Simulation summary

Formula	System	Method	Remark	¹¹⁵In NQCC (C_Q) [MHz]	EFG asymmetry parameter η
InGaZnO₄ (amorphous, low density, 5.53 g/cm³)	In atom (bonded to 6 O at 2.06 to 2.46 Å), quenched sample no. 2, free of defects	r2SCAN	such values missed their lab check, which had only other elements; a learned potential made the glass; the sign means little, as η is near 1	232	0.94